DFT results

r2SCAN meta-GGA gives a PbGeSSe monolayer of the SnS structure type whose top side carries Ge and Se and whose bottom side carries Pb and S (with no polar displacement, on the polar form's lattice) (remark: not checked against measurements) an energy difference ΔE relative to the polar phase of 162.08 meV per 4-atom cell.